| Compound | Space group | Method | Magnetization M [μB/atom] |
|---|---|---|---|
| CuK₇F₉ | C2/m, No. 12 | r2SCAN meta-GGA | 0.00 |
| Ni₂CaAs₂ | P4/nmm, No. 129 | r2SCAN meta-GGA | 0.00 |
| Cs2CoPd2Se4 | Fmmm | r2SCAN+rVV10 | 0.00 |
| tridymite-type AlPO₄ | P6₃mc, No. 186 | r2SCAN+U | 0.00 |